Calculations on RbSr₂TaO₅ in Immm with PBEsol (remark: without LO-TO splitting) yield a highest-frequency Γ mode without LO–TO splitting of 698 cm⁻¹. Calculations on Sc₃Te₂Se in P-3m1 with PBEsol (remark: without LO-TO splitting) yield a highest-frequency Γ mode without LO–TO splitting of 247 cm⁻¹. Calculations on TiPtSi in F-43m (-0.5% biaxial strain in the (001) plane) with r²SCAN (remark: without LO-TO splitting) yield a highest-frequency Γ mode without LO–TO splitting of 300 cm⁻¹. With SevenNet-0 (machine-learned potential), we obtain for ordered GaP₀.₆Sb₀.₄ in R3m (+1.6% strain along the [11-20] axis, no transverse cell relaxation) (remark: without LO-TO splitting) a highest-frequency Γ mode without LO–TO splitting of 335 cm⁻¹. Calculations on ordered Sc₂Hf₀.₅Zr₀.₅Co₃ in I4/mmm with PBEsol (remark: without LO-TO splitting) yield a highest-frequency Γ mode without LO–TO splitting of 297 cm⁻¹. With MACE-MPA-0 (machine-learned potential), we obtain for Rb₄MgP₂ in R-3m (remark: without LO-TO splitting) a highest-frequency Γ mode without LO–TO splitting of 441 cm⁻¹. With MACE-MPA-0 (machine-learned potential), we obtain for NbSi₃C₄ in Cm (remark: without LO-TO splitting) a highest-frequency Γ mode without LO–TO splitting of 658 cm⁻¹. With HSE06, we obtain for ScInSe₂ in P6₃/mmc (-1% equibiaxial strain in (0001)) (remark: without LO-TO splitting) a highest-frequency Γ mode without LO–TO splitting of 308 cm⁻¹. With r²SCAN, we obtain for Lu₂Mn₃Fe in R-3m (remark: doubtful; without LO-TO splitting) a highest-frequency Γ mode without LO–TO splitting of 256 cm⁻¹. Calculations on Ba2InPO6 in Fm-3m with r²SCAN (remark: without LO-TO splitting) yield a highest-frequency Γ mode without LO–TO splitting of 742 cm⁻¹. Calculations on Hf2RuN3 in Immm with PBEsol (remark: without LO-TO splitting) yield a highest-frequency Γ mode without LO–TO splitting of 613 cm⁻¹. Calculations on In2Al3N5 in R3m (+2% biaxial strain in the (0001) plane, other dimensions held) with r²SCAN (remark: without LO-TO splitting) yield a highest-frequency Γ mode without LO–TO splitting of 817 cm⁻¹. With PET-OMat-S (machine-learned potential), we obtain for YAs₂P in Pm (remark: without LO-TO splitting) a highest-frequency Γ mode without LO–TO splitting of 324 cm⁻¹. Calculations on Ti₂AlN MAX phase (+0.5% equibiaxial strain in (0001)) with r²SCAN (remark: without LO-TO splitting) yield a highest-frequency Γ mode without LO–TO splitting of 594 cm⁻¹. Calculations on TaNi₃ in Pmmn with PBEsol (remark: without LO-TO splitting) yield a highest-frequency Γ mode without LO–TO splitting of 270 cm⁻¹. With MACE-MPA-0 (machine-learned potential), we obtain for CdTlAs₃O₆ in R3 (remark: without LO-TO splitting) a highest-frequency Γ mode without LO–TO splitting of 760 cm⁻¹. Calculations on ordered In₀.₂₅Ga₀.₇₅N in R3m ([1-100]–[11-20] shear strain: +2.25%) with PBEsol0 (remark: without LO-TO splitting) yield a highest-frequency Γ mode without LO–TO splitting of 757 cm⁻¹. Calculations on SrIrCoSi2 in I-4m2 with PBEsol (remark: without LO-TO splitting) yield a highest-frequency Γ mode without LO–TO splitting of 414 cm⁻¹. With HSE06, we obtain for Ni2TaAl3 in Cmmm (on the lattice of Ti2TaAl3) (remark: without LO-TO splitting) a highest-frequency Γ mode without LO–TO splitting of 306 cm⁻¹. With PET-OMat-S (machine-learned potential), we obtain for VPtGe in P2₁/m (remark: without LO-TO splitting) a highest-frequency Γ mode without LO–TO splitting of 291 cm⁻¹. Calculations on CdHg5Se2Te4 in Cm (at 2 GPa) with r²SCAN (remark: without LO-TO splitting) yield a highest-frequency Γ mode without LO–TO splitting of 174 cm⁻¹. With r²SCAN, we obtain for CaCd₂ZnSe₄ in R3m (remark: without LO-TO splitting) a highest-frequency Γ mode without LO–TO splitting of 257 cm⁻¹. Calculations on CdIn₂GeN₄ in I-42m with r²SCAN (remark: without LO-TO splitting) yield a highest-frequency Γ mode without LO–TO splitting of 707 cm⁻¹. Calculations on RbLiZnO₂ in P3m1 with PBEsol (remark: without LO-TO splitting) yield a highest-frequency Γ mode without LO–TO splitting of 549 cm⁻¹.